Computed values

monoclinic Hg2Te2Se3S (Cm) by HSE06+D3(BJ) -> lowest q = 0 optical phonon frequency ν_opt (minus sign if imaginary) -66.20 cm⁻¹